Q: What does PBE0-D3(BJ) give for the gas-phase reaction Fe(tfac)2 → Fe(tfac) + tfac (tfac: trifluoroacetylacetonato)?
A: The Fe-O bond length to the leaving ligand in the reactant is 1.951 Å, the total Wiberg-Mayer bond order to the leaving ligand is 0.63, the q_Bader(leaving ligand) in the reactant is -0.76 e and the bond snapping energy (electronic, unrelaxed fragments) is 573 kJ/mol.

Q: What does CCSD(T)//ωB97X-D3(BJ) give for the gas-phase dissociative ionization e⁻ + BMe(NMe3) → BMe⁺ + NMe3 + 2 e⁻ (remark: not checked against measurements)?
A: The thermodynamic threshold (T = 0 K) is 9.42 eV.